Crystal & Case & Method & Remark & Result \\
\hline
O abstraction from N2O* forming N2* and O* on Rh(111) functionalized with 1.9 acac per nm² & 1.57 nm² cell, acac: acetylacetonate & rev-vdW-DF2 & this method missed its lab check on clean surfaces' barriers & ETS − EIS, with the adsorbed reactant as initial state 0.09 eV; activation barrier for the back reaction starting from separately adsorbed products 2.58 eV; transition-state energy referenced to the vapor-phase reactant -0.55 eV \\
MoO2F2(ads) → MoO2F(ads) + F(ads) on Mo(110) at a NH precoverage of 10.7 nm⁻² & cell cross-section 1.12 nm^2 & r2SCAN+rVV10//rev-vdW-DF2 & the same calculation in rev-vdW-DF2 missed its lab check on clean surfaces' barriers; the layer rearranges into a higher form than its reference, and a lower one may exist; the barrier may be too high, as the path starts above the reactants' lowest state & ETS − EIS, with the adsorbed reactant as initial state 0.96 eV \\